First-principles data

r²SCAN run on ordered Hf₀.₈Zr₀.₂C (100) surface in I4/m, no. 87, 14.6 Å film finished: density of states within about 0.2 eV of the Fermi energy = 0.100 states/eV per atom
r²SCAN run on CeCoGe₃ in I4mm, no. 107 finished: density of states within about 0.2 eV of the Fermi energy = 0.975 states/eV per atom
PBEsol run on LaY₅Bi₆ (010) surface in C2/m, no. 12, 13.4 Å film finished: density of states within about 0.2 eV of the Fermi energy = 0.312 states/eV per atom
r²SCAN run on AgSn in I4/m finished: density of states within about 0.2 eV of the Fermi energy = 0.363 states/eV per atom
HISS run on Cu4In in Imma finished: density of states within about 0.2 eV of the Fermi energy = 0.227 states/eV per atom
PBEsol run on Ru₂CuO₆ (100) surface in P4₂/mnm, no. 136, 9.0 Å film finished: density of states within about 0.2 eV of the Fermi energy = 0.679 states/eV per atom
PBEsol run on Ir3Si, (101) film, about 11 Å thick, with Pt for the outermost Ir (remark: doubtful: the average over energy may be far from the value at the Fermi level itself, and can even change the other way) finished: density of states within about 0.2 eV of the Fermi energy = 0.813 states/eV per atom
HSE12s run on B19 TiPd (100) surface, 13.6 Å film finished: density of states within about 0.2 eV of the Fermi energy = 0.801 states/eV per atom
WC run on Ag4Cu, (001) film, about 9 Å thick ({111} on the underlying cubic axes), with Au for the outermost Ag finished: density of states within about 0.2 eV of the Fermi energy = 0.287 states/eV per atom
HSE06 run on CaVGe₃ (10-10) surface in P6₃/mmc, no. 194, 10.6 Å film finished: density of states within about 0.2 eV of the Fermi energy = 0.211 states/eV per atom
BEEF-vdW run on MgRhCuSn in F-43m, no. 216 finished: density of states within about 0.2 eV of the Fermi energy = 0.404 states/eV per atom, mean Fermi velocity ⟨v_F⟩ = 8.066 10⁵ m/s
optB88-vdW run on Ru₄Ir₄Ni in I4/mmm, no. 139 finished: density of states within about 0.2 eV of the Fermi energy = 0.886 states/eV per atom
PBEsol run on MoRuGe₄ (100) surface in P2₁/m, no. 11, 18.9 Å film finished: density of states within about 0.2 eV of the Fermi energy = 0.420 states/eV per atom
r²SCAN+D3(BJ)-ATM run on LaRhGe₂ (001) surface in Cmcm, no. 63, 6.5 Å film finished: density of states within about 0.2 eV of the Fermi energy = 0.504 states/eV per atom
LDA run on Pd₃Ni (0001) surface in P6₃/mmc, no. 194, 4.4 Å film finished: density of states within about 0.2 eV of the Fermi energy = 1.899 states/eV per atom, spin polarization around the Fermi energy = -70.69 %, maximum spin magnetic moment on a single atom = 1.008 Bohr magnetons
HSE06 run on CoAg in P3m1, (11-20) surface, 4.0 Å film (remark: doubtful: the cells may be in different spin or electronic states, so their differences needn't come from the stated change) finished: density of states within about 0.2 eV of the Fermi energy = 0.248 states/eV per atom, spin polarization around the Fermi energy = 4.12 %, maximum spin magnetic moment on a single atom = 2.295 Bohr magnetons